First-principles data

Ba substituting for Rb in Cs3RbK2Bi2 [P3m1] (1 in 4) was studied in HSE06, where its calculated widest DOS gap near the Fermi level EF equals 0.282 eV and its calculated energy of the lowest unoccupied state relative to the highest occupied state equals 0.000 eV.
In3Al3PAs5 [P1] was studied in r2SCAN+rVV10, where its calculated widest DOS gap near the Fermi level EF equals 1.301 eV and its calculated energy of the lowest unoccupied state relative to the highest occupied state equals 1.301 eV.
Rb2Pt3Se4 [Fmmm] was studied in WC, where its calculated widest DOS gap near the Fermi level EF equals 0.982 eV and its calculated energy of the lowest unoccupied state relative to the highest occupied state equals 0.982 eV.
Within PBE0, Ga5Al3P8 [Pm] is found to have a calculated widest DOS gap near the Fermi level EF of 2.921 eV and a calculated energy of the lowest unoccupied state relative to the highest occupied state of 2.921 eV.
CsCaSbCl6 [P312] was studied in DD-PBE0, where its calculated widest DOS gap near the Fermi level EF equals 5.894 eV and its calculated energy of the lowest unoccupied state relative to the highest occupied state equals 5.894 eV.
Within r²SCAN, a substitutional iron impurity at the aluminum site (Fe_Al) in In2Al2P3As [Cmm2] (substitution level 1/8) is found to have a calculated widest DOS gap near the Fermi level EF of 0.649 eV and a calculated energy of the lowest unoccupied state relative to the highest occupied state of 0.649 eV.
Within HSE06, a substitutional hafnium impurity at the indium site (Hf_In) (site 1 of 5) in In5AlAs2Sb4 [Pm] (substitution level 1/10) is found to have a calculated widest DOS gap near the Fermi level EF of 0.540 eV and a calculated energy of the lowest unoccupied state relative to the highest occupied state of 0.000 eV.
Within PBEsol, a substitutional nitrogen impurity at the oxygen site (N_O) (3-fold site) in SrMgS2O8 [R-3] (substitution level 1/24) is found to have a calculated widest DOS gap near the Fermi level EF of 4.467 eV and a calculated energy of the lowest unoccupied state relative to the highest occupied state of 0.787 eV.
Within HSE06, a substitutional antimony impurity at the lead site (Sb_Pb) (6-fold site) in red lead [P42/mbc] (substitution level 1/12) is found to have a calculated widest DOS gap near the Fermi level EF of 1.284 eV and a calculated energy of the lowest unoccupied state relative to the highest occupied state of 0.000 eV. In the lab, undoped Pb3O4 (red lead, P42/mbc) shows a band gap of 2.14 eV.
Within GW (G₀W₀@r2SCAN), a neutral Ti interstitial in Hf2TiGeO8 [P2] (36-atom cell) is found to have a calculated widest DOS gap near the Fermi level EF of 1.975 eV and a calculated energy of the lowest unoccupied state relative to the highest occupied state of 1.644 eV.
Ca3Lu4O9 [R3] was studied in HSE06, where its calculated widest DOS gap near the Fermi level EF equals 5.354 eV and its calculated energy of the lowest unoccupied state relative to the highest occupied state equals 5.354 eV.
Neutral antisite aluminum on the phosphorus sublattice (Al_P) in In2Al2PSb3 [Pm] (periodic cell with 32 atoms) was studied in r2SCAN+D3(BJ), where its calculated widest DOS gap near the Fermi level EF equals 0.340 eV and its calculated energy of the lowest unoccupied state relative to the highest occupied state equals 0.000 eV.